DFT results

r2SCAN gives Zr5NiSb3 (space group P63/mcm) (r2SCAN-relaxed structure) a mean Fermi velocity vF of 3.60 ×10⁵ m/s.

HSE06 gives Y at the Al position (YAl) in alpha-alumina (charge +1, spin 1/2, about C1 symmetry, nucleus: Y with 8 O at 2.06 to 3.07 Å, part of the defect, 4.19 Å from the atom with the most spin) (remark: the isotropic part lacks core polarization) a smallest-magnitude principal value of the ⁸⁹Y hyperfine tensor of -5.27 MHz, an intermediate-magnitude principal value of the ⁸⁹Y hyperfine tensor of -5.31 MHz and an yttrium-89 principal hyperfine coupling of greatest magnitude of -14.3 MHz.